[optB86b-vdW] WAl, (001) film, about 12 Å thick ({100} on the underlying cubic axes), with Si for the outermost Al: work function = 4.47 eV